{"compound": "InGaZnO₄ with an amorphous structure", "system": "Zn atom (bonded to 5 O; to 4 O without the defect; 2.65 Å from the defect) at interstitial H (charge -1; as a hydroxyl; nearest metals Ga at 2.6 Å, Zn at 2.6 Å, Zn at 2.7 Å, In at 3.0 Å and Ga at 3.2 Å)", "method": "LAK on r²SCAN geometries", "remark": "such values missed their lab check; a learned potential made the glass; it may ionize in a larger cell; metals trap two of the electrons, and in HSE06 such forms are almost never as stable as charge +1; includes a lasting rearrangement of the glass", "quadrupole coupling C_Q of ⁶⁷Zn [MHz]": 29.4}